Computed values

perovskite modification of SrTiO3, coherently strained (001) film, biaxial ε_∥ = -0.5%, I4/mcm symmetry by LDA (remark: not checked against measurements) -> strain energy E_strain relative to the zero-stress cell 0.7 meV per formula unit, average in-plane stress (tensile positive) -0.9 GPa
perovskite BaZrO3, (111) film at -2% biaxial strain, space group P-1 by r2SCAN+rVV10 (remark: not checked against measurements; its symmetry isn't settled) -> strain energy E_strain relative to the zero-stress cell 58.0 meV per formula unit, average in-plane stress (tensile positive) -6.4 GPa
Ruddlesden-Popper Sr3Ti2O7, (001) film clamped to the lattice of SrMoO3, space group Cmc21 by PBEsol (remark: not checked against measurements; functionals give different space groups) -> strain energy E_strain relative to the zero-stress cell 71.3 meV per formula unit, average in-plane stress (tensile positive) 3.8 GPa, biaxial strain (positive = tensile) 1.67 %
perovskite SrTiO3 with 1 Ba for Sr in 4 formula units, (111) film at 0% biaxial strain, space group Pm by LDA (remark: not checked against measurements; for one orientation of the dopants; its symmetry isn't settled) -> strain energy E_strain relative to the zero-stress cell 0.0 meV per formula unit, average in-plane stress (tensile positive) 0.0 GPa
anatase TiO2, (101) film at -0.5% biaxial strain, space group C2/m by PBEsol (remark: not checked against measurements) -> strain energy E_strain relative to the zero-stress cell 1.5 meV per formula unit, average in-plane stress (tensile positive) -1.4 GPa
rutile modification of TiO2, (111) epilayer at 25% of the pseudomorphic strain on MoO2, SG C2/c by LDA (remark: not checked against measurements) -> strain energy E_strain relative to the zero-stress cell 8.2 meV per formula unit, average in-plane stress (tensile positive) 3.2 GPa, in-plane strain imposed via the basal lattice parameter (positive = tensile) 1.44 %, in-plane misfit strain from the c lattice constant (tensile positive) -1.38 %
SrTiO3 (perovskite, 4 f.u. cell, 1 Zr in place of Ti), (001) epitaxial film at a biaxial misfit strain of -1%, P1 phase by LDA (remark: not checked against measurements; for one orientation of the dopants) -> strain energy E_strain relative to the zero-stress cell 1.2 meV per formula unit, average in-plane stress (tensile positive) -0.9 GPa
perovskite modification of GdScO3, coherently strained (001) film, biaxial ε_∥ = 0%, P21/m symmetry by LDA (remark: not checked against measurements; functionals give different space groups) -> strain energy E_strain relative to the zero-stress cell 0.1 meV per formula unit, average in-plane stress (tensile positive) 0.0 GPa
rutile cell of 8 TiO2 formula units in which silicon replaces 1 of the titanium atoms, (101) layer lattice-matched to SnO2 by in-plane strain, P1 symmetry by LDA (remark: not checked against measurements) -> strain energy E_strain relative to the zero-stress cell 162.2 meV per formula unit, average in-plane stress (tensile positive) 11.8 GPa, in-plane strain imposed via the basal lattice parameter (positive = tensile) 4.84 %, in-plane misfit strain from the c lattice constant (tensile positive) 10.27 %
perovskite SrTiO3:La,Al (1 La_Sr + 1 Al_Ti per 4 f.u.), lowest arrangement found, (110) film at -2% biaxial strain, space group Pm by PBEsol (remark: not checked against measurements; for one orientation of the dopants; its symmetry isn't settled) -> strain energy E_strain relative to the zero-stress cell 62.5 meV per formula unit, average in-plane stress (tensile positive) -7.7 GPa
B1 MgO with 2 substitutional Be on the Mg sublattice per 16-formula-unit supercell, single quasirandom cell, (111) film, biaxial strain ε_∥ = -1%, SG P1 by PBEsol (remark: not checked against measurements) -> strain energy E_strain relative to the zero-stress cell 3.9 meV per formula unit, average in-plane stress (tensile positive) -3.5 GPa
rutile TiO2, (001) film strained 25% of the way to the lattice of SnO2, space group I212121 by r2SCAN+rVV10 (remark: not checked against measurements; its symmetry isn't settled) -> strain energy E_strain relative to the zero-stress cell 6.0 meV per formula unit, average in-plane stress (tensile positive) 3.2 GPa, biaxial strain (positive = tensile) 0.89 %
rutile TiO2 with 1 Al for Ti and 1 Ta for Ti in 8 formula units, lowest arrangement found, (001) film at 0% biaxial strain, space group Cm by LDA (remark: not checked against measurements) -> strain energy E_strain relative to the zero-stress cell 0.0 meV per formula unit, average in-plane stress (tensile positive) 0.0 GPa
rutile modification of TiO2, (111)-oriented film, in-plane lattice constants fixed to those of RuO2, space group C2/m by r2SCAN+rVV10 (remark: not checked against measurements) -> strain energy E_strain relative to the zero-stress cell 28.8 meV per formula unit, average in-plane stress (tensile positive) -4.4 GPa, in-plane strain imposed via the basal lattice parameter (positive = tensile) -2.57 %, in-plane misfit strain from the c lattice constant (tensile positive) 5.26 %
rutile modification of TiO2, (101)-oriented film, in-plane lattice constants fixed to those of RhO2, space group P21/c by PBEsol (remark: not checked against measurements) -> strain energy E_strain relative to the zero-stress cell 18.1 meV per formula unit, average in-plane stress (tensile positive) -5.6 GPa, in-plane strain imposed via the basal lattice parameter (positive = tensile) -2.74 %, in-plane misfit strain from the c lattice constant (tensile positive) 4.78 %
Ruddlesden-Popper Sr2HfO4, (001) film at -2% biaxial strain, space group Pbca by PBEsol (remark: not checked against measurements) -> strain energy E_strain relative to the zero-stress cell 26.9 meV per formula unit, average in-plane stress (tensile positive) -1.6 GPa